First-principles data

the Cs–Au pair (neutral atoms, isolated) (lowest electronic state found) was studied in scalar-relativistic r²SCAN, where its highest occupied orbital energy (1.5 Å apart) equals -3.24 eV, its highest occupied orbital energy (1.6 Å apart) equals -3.27 eV, its highest occupied orbital energy (1.8 Å apart) equals -3.41 eV, its highest occupied orbital energy (2 Å apart) equals -3.64 eV, its highest occupied orbital energy (2.2 Å apart) equals -3.90 eV and its highest occupied orbital energy (2.4 Å apart) equals -4.10 eV.
Within r²SCAN+rVV10, the etch step HF(g) → F (on 3 Nb) + H (on 3 Nb) (HF breaking its H-F bond) on clean (110) surface of niobium (1.23 nm² cell) is found to have a zero-point correction to the adsorption energy before reaction of 0 eV and a zero-point correction to the reaction energy (from the separated reactants to the product) of -0.03 eV.
A Be atom occupying a Si lattice site (BeSi) in low quartz (O2Si) (in its lowest form at each charge) was studied in HSE06 (remark: not checked against measurements), where its transition level above valence band (-1/-2) equals 3.48 eV, its pressure coefficient of the transition level's height above the valence band (-1/-2) equals -44 meV/GPa and its pressure coefficient of the transition level's depth below the conduction band (-1/-2) equals 149 meV/GPa.
Within r2SCAN, a Si₂Ge-back-bonded Ge dangling bond near the interface of SiO2 with strain-free Si0.25Ge0.75(001) (0.9 Å into the Si0.25Ge0.75 from interface 1, total charge +1, reaction: Ge-H + H in a bond of the channel → bare Ge + H2) (remark: one path at one site in one model; the same calculation in HSE06 missed its lab check) is found to have an energy of the initial state relative to the neutral dangling bond alone, H2 in the gas and a hole at the valence edge of Si0.25Ge0.75 of -0.12 eV, an energy of the transition state relative to the neutral dangling bond alone, H2 in the gas and a hole at the valence edge of Si0.25Ge0.75 of 0.82 eV and an energy of the final state relative to the neutral dangling bond alone, H2 in the gas and a hole at the valence edge of Si0.25Ge0.75 of 0.57 eV.
surface-bound CH3 on the (110) facet of tungsten (1.14 nm² cell) was studied in rev-vdW-DF2, where its work function (7.0 per nm²) equals 3.59 eV, its mean Bader charge per adsorbate (7.0 per nm²) equals -0.51 e, its work function (8.8 per nm²) equals 3.75 eV, its mean Bader charge per adsorbate (8.8 per nm²) equals -0.48 e, its work function (10.5 per nm²) equals 3.97 eV and its mean Bader charge per adsorbate (10.5 per nm²) equals -0.47 e.
Within HSE06, Sb on Al's site in α-Al2O3 (R-3c) (charge -3, spin 1/2, about C1 symmetry, nucleus: Al with 6 O at 1.86 to 2.06 Å, 2.75 Å from the atom with the most spin) (remark: this charge is never the stable one) is found to have a quadrupole coupling eQVzz/h of ²⁷Al of 4.28 MHz, a field-gradient asymmetry η of 0.36, a net spin on the atom (in its Voronoi cell) of 0.092 electrons, a net s spin on the atom (in its PAW sphere) of 0.010 electrons, a net p spin on the atom (in its PAW sphere) of 0.015 electrons and a net d spin on the atom (in its PAW sphere) of 0.010 electrons.
wurtzite GaN with Gd on 33.3% of the cation sites ((0001) film at +1% biaxial strain, one quasi-random Ga32Gd16N48 cell) was studied in PBEsol (remark: the same calculation in r2SCAN+rVV10 missed its lab check), where its optical permittivity perpendicular to c equals 6.89 and its optical permittivity along c equals 6.93.
Within ωB97M-V/SMD//B3LYP-D4 with 12 explicit outer waters, the aqueous equilibrium [Ga(C2H6O7P2)(H2O)4]⁺ ⇌ [Ga(C2H6O7P2)(OH)(H2O)3] + H⁺ (ligand, in any protonation state: 1-hydroxyethane-1,1-diphosphonate) (remark: this method missed its lab check; the method's mean absolute error on like measurements is 1.6 log units) is found to have a pKa at 25 °C of 4.8 and a standard Gibbs energy of reaction at 25 °C of 27.5 kJ/mol.